Computed values

| compound | space group | case | method | remark | result |
|---|---|---|---|---|---|
| monoclinic Al9Ir2 | P21/c | r2SCAN structure, axes a < b < c | HSE06 | - | constant-mean-free-path ρλ (harmonic mean over the three principal axes) 31.1 ×10⁻¹⁶ Ω m² |
| trigonal Cu3P (tricopper phosphide) | P-3m1 | r2SCAN structure | HSE06 | the lattice has imaginary phonons at 295 K in one or more functionals | ρ₀λ product along a (constant mean free path approximation) 14.0 ×10⁻¹⁶ Ω m²; ρ₀λ product along c (constant mean free path approximation) 20.2 ×10⁻¹⁶ Ω m²; constant-mean-free-path ρλ (harmonic mean over the three principal axes) 15.6 ×10⁻¹⁶ Ω m² |
| tetragonal Cu4RbS3 | P4/mmm | r2SCAN structure | LAK | - | ρ₀λ product along a (constant mean free path approximation) 22.0 ×10⁻¹⁶ Ω m²; ρ₀λ product along c (constant mean free path approximation) 113 ×10⁻¹⁶ Ω m²; constant-mean-free-path ρλ (harmonic mean over the three principal axes) 30.0 ×10⁻¹⁶ Ω m² |
| tetragonal FKNb4O5 | P4/mmm | r2SCAN structure | r2SCAN | - | ρ₀λ product along a (constant mean free path approximation) 24.6 ×10⁻¹⁶ Ω m²; ρ₀λ product along c (constant mean free path approximation) 188 ×10⁻¹⁶ Ω m²; constant-mean-free-path ρλ (harmonic mean over the three principal axes) 34.6 ×10⁻¹⁶ Ω m² |